Calculated properties

Compound, Symmetry, Theory, Largest normal-mode wavenumber at the simulation cell's Brillouin-zone center [cm^-1], Excess enthalpy over a mechanical mixture of P-4m2 Ga2SbBi and P-4m2 Al2SbBi [meV per atom]
AlGaSbBi, I2_12_12_1, r²SCAN, 303.1, 4.852